DFT results

According to DD-PBE0 on HSE06 geometries, the Mg_Si-C_Si complex in 4H-CSi (4H polytype, charge 0, spin 1, on the hexagonal site of Si and the quasi-cubic site of Si, about C1 symmetry, nucleus: Si with 4 C at 1.82 to 1.89 Å, 1.86 Å from the atom with the most spin) (remark: the ground state is unsure; the isotropic part lacks core polarization) has a Fermi-contact hyperfine coupling a for silicon-29 of 19.3 MHz and a ²⁹Si anisotropic hyperfine parameter b (with A∥ = a + 2b) of 0.31 MHz.